Q: What does r2SCAN give for Li₇NbO₆ in #146?
A: The total magnetic moment per atom is 0.00 Bohr magnetons per atom.

Task: estimate the the Wannier-Mott model (on r2SCAN's masses and permittivity) result for GaAlSb2 in P-4m2 (remark: by the Wannier-Mott model).
Answer: calculated excitonic binding energy entering the optical bandgap 0.00 eV

Q: What does r2SCAN give for the (0 2 1) HfO₂ surface in #60?
A: The surface formation energy is 1.61 J/m2.

Task: estimate the HSE06 result for Ag2Ga2TeS3 in C2.
Answer: calculated electronic band gap 1.91 eV

Task: estimate the r2SCAN+rVV10 result for TaCo₅ in #65.
Answer: degree of current spin polarization (negative when minority-spin dominated) 3 %, rms Fermi velocity 3.51 10⁵ m/s, minimum plasma frequency over all directions 2.84 eV, product of bulk resistivity and electron mean free path 12.7 10⁻¹⁶ Ω m², ρ0λ along the optimal transport axis 9.4 10⁻¹⁶ Ω m² and product of bulk resistivity and mean free path along the least favourable axis 25.8 10⁻¹⁶ Ω m²

Task: estimate the r2SCAN result for Sc₂ZrN₃ in #164.
Answer: r2SCAN resistivity of a square wire of width 8 nm at 300 K, including any spin-orbit correction 31.3 μΩ·cm, Drude relaxation time at 300 K (r2SCAN, with any spin-orbit correction) 11.3 fs, phonon-limited electrical resistivity at 77 K from the Ziman formula 0.88 μΩ·cm, plasma energy ħω_p calculated with r2SCAN, including any SOC shift 4.91 eV, d ln ρe-ph/dT at T = 300 K (r2SCAN, SOC-corrected where applicable) 0.482 % per K and r2SCAN electrical resistivity anisotropy ratio (max/min, including any SOC correction) 2.06

Q: What does phonons alone in r2SCAN, at 300 K give for Ti₃GeC in #63?
A: The electron λ_mfp (300 K, r2SCAN, any SOC correction applied) is 4.5 nm and the ρph(300 K) from r2SCAN with any SOC correction is 29.48 μΩ·cm.

Task: estimate the r2SCAN+rVV10 result for Li₂BeI₄ in #62.
Answer: formation enthalpy -1.06 eV atom⁻¹

Task: estimate the a learned potential, quasi-harmonic to first order, on a structure that the potential relaxed and DFT didn't result for ScTi₄S₈ in #166.
Answer: αL (directional avg., 300 K, ML potential) 12.0 ppm/°C, average linear CTE (300–1000 K, MLIP) 13.0 ppm/°C, Grüneisen parameter γ at 300 K (MLIP) 1.225, thermal pressure coefficient αK_T at 300 K (MLIP) 2.41 MPa/K, axial thermal expansivity along a at T = 300 K using a machine-learned force field 12.0 ppm/°C and αb (300 K, MLIP) 12.0 ppm/°C

Q: What does r2SCAN give for the (110) surface of zircon-type ScVO4 in I41/amd?
A: The surface formation energy is 0.85 J/m2.

Q: What does r2SCAN give for the (1 0 0) La₅Sn₂Bi₂ surface in #64?
A: The work function is 3.69 eV.

Task: estimate the a fit to the RPA's screening (on r2SCAN's bands) result for MoSb₂O₆ in #2.
Answer: reciprocal screening length 1.32 Å⁻¹